Calculations on a sheet of Sc4Se3Te3 with DFT-PBE yield an E$_{vac}$ − E$_{VBM}$ of 5.4 eV. With TPSS, we obtain for a freestanding sheet of AuBr (+3% uniaxial strain in its plane, at right angles to a shortest lattice vector) an E$_{vac}$ − E$_{VBM}$ of 5.4 eV.